Mg3V5O8 [P42/mmc]; r2SCAN+U; volumetric mass density: 4.80 g cm⁻³; signed distance to the hull of all other phases (positive above): 21 meV/atom
Be₆Zr₄Sc₂Si₃B₃ [P6̄2m, hexagonal]; r2SCAN; volumetric mass density: 4.36 g cm⁻³; signed distance to the hull of all other phases (positive above): 97 meV/atom; E_coh per atom: 5.41 eV/atom; DOS(E_F): 0.32 per eV per atom
BaYGe2 [P21/c]; r2SCAN; volumetric mass density: 5.46 g cm⁻³
NbAsS₅ [P1̄, triclinic]; r2SCAN+rVV10; volumetric mass density: 3.59 g cm⁻³; signed distance to the hull of all other phases (positive above): 58 meV/atom; E_coh per atom: 4.16 eV/atom
MgSe [I4₁md, tetragonal]; r2SCAN+rVV10; volumetric mass density: 2.53 g cm⁻³; signed distance to the hull of all other phases (positive above): 463 meV/atom; E_coh per atom: 3.27 eV/atom [experiment: MgSe (phase not stated): cohesive energy 662 kJ/mol (heats of formation); MgSe (rock salt, Fm-3m): density 4.21 g/cm³]
Ru₂Co [R3̄m, rhombohedral]; r2SCAN; volumetric mass density: 11.31 g cm⁻³; signed distance to the hull of all other phases (positive above): 83 meV/atom; E_coh per atom: 5.69 eV/atom; DOS(E_F): 0.84 per eV per atom
ScCuSrF₆ [P4mm, tetragonal]; r2SCAN; volumetric mass density: 3.85 g cm⁻³; signed distance to the hull of all other phases (positive above): 93 meV/atom; E_coh per atom: 5.20 eV/atom; DOS(E_F): 0.08 per eV per atom
VSnYS₅ [P4/nmm, tetragonal]; r2SCAN+rVV10; volumetric mass density: 4.07 g cm⁻³; signed distance to the hull of all other phases (positive above): 295 meV/atom; E_coh per atom: 4.57 eV/atom; DOS(E_F): 0.20 per eV per atom
Fe₂SbTe [P6̄m2, hexagonal]; r2SCAN; volumetric mass density: 7.74 g cm⁻³; signed distance to the hull of all other phases (positive above): 172 meV/atom; E_coh per atom: 3.43 eV/atom; DOS(E_F): 0.63 per eV per atom
MnLaBaF₇ [P2₁/c, monoclinic]; r2SCAN+U; volumetric mass density: 5.30 g cm⁻³; signed distance to the hull of all other phases (positive above): 17 meV/atom
Sr2RhO5 [P212121]; r2SCAN; volumetric mass density: 5.53 g cm⁻³; signed distance to the hull of all other phases (positive above): 4 meV/atom; E_coh per atom: 4.84 eV/atom
NbHfBa₂Te₆ [P1̄, triclinic]; r2SCAN; volumetric mass density: 6.24 g cm⁻³; E_coh per atom: 4.30 eV/atom
NaV4O8 [P41]; r2SCAN+U; volumetric mass density: 4.05 g cm⁻³; signed distance to the hull of all other phases (positive above): 46 meV/atom
Cl₂OF₆ [P2₁2₁2₁, orthorhombic]; r2SCAN+rVV10; volumetric mass density: 2.58 g cm⁻³; E_coh per atom: 1.84 eV/atom
Fe₃BiO₆ [R3̄, rhombohedral]; r2SCAN+U+rVV10; volumetric mass density: 6.34 g cm⁻³; signed distance to the hull of all other phases (positive above): 71 meV/atom
GeSi₂P₄ [C2/m, monoclinic]; r2SCAN+rVV10; volumetric mass density: 2.82 g cm⁻³; signed distance to the hull of all other phases (positive above): 43 meV/atom; E_coh per atom: 4.09 eV/atom